Simulation summary

Formula	Symmetry	Functional	Remark	net spin moment [Bohr magnetons per atom]
Ir8As23P	Pm	r2SCAN	-	0.00
Hf6RuMo11O48	Cm	r2SCAN+rVV10	the magnetic order is undecided	0.03
HgAu4Ge2S7	Cc	r2SCAN	-	0.00
Ag16Be8Si8Te31S	P1	HSEsol	-	0.00
Bi2Ca2O5	P2_1/m	HSEsol	-	0.00
Ga2Sr3O6	R-3	r2SCAN	-	0.00
Sc8YLa7O24	Cm	HSE06	-	0.00
ZnGa4As4S	R3m	r2SCAN	-	0.00
Cs2SeS	P2_1/c	r2SCAN+rVV10	-	0.00
Ti3ZrCa4Si4O20	P-1	r2SCAN	-	0.00
TaZrS4	P2/m	rev-vdW-DF2	-	0.00
HfZnN2	P3m1	r2SCAN+rVV10	-	0.00
Nb3Mo3Al2	R32	r2SCAN	-	0.00
La2N	R-3m	r2SCAN+D4	-	0.29
TaUC2	R-3m	r2SCAN	-	0.00
NbMn2S6	R-3	r2SCAN+rVV10	the magnetic order is undecided	0.56
NiV	I4_1/amd	r2SCAN	-	0.79
LuAl7C32N16H32Br24	C2	r2SCAN+D4	-	0.00
In2BaTe4	I422	r2SCAN+rVV10	-	0.00
ilmenite-type VCuO3	R-3	r2SCAN	-	0.00
TlAs	P-1	r2SCAN+rVV10	-	0.00
Rh2O3(II)-type indium oxide	-	r2SCAN+rVV10	-	0.00
Cd2Ag3Ba3	Cmcm	r2SCAN	-	0.00
Ni4CaSi	Cmmm	r2SCAN	-	0.00